Task: estimate the r2SCAN-L result for the Ag(Ir) defect (site 1 of 2) in CrRuIr6 (P4/mmm, No. 123) (1 in 24).
Answer: average DOS within approximately ±0.4 eV of the Fermi level 0.965 states/eV per atom, spin polarisation near the Fermi level 6.19 %, cell spin magnetic moment 7.578 Bohr magnetons and largest on-site spin moment 2.338 Bohr magnetons

Q: What does r2SCAN meta-GGA give for Lu2S3O (Cm, No. 8) (remark: doubtful)?
A: The electron effective mass m* is 0.77 m_0.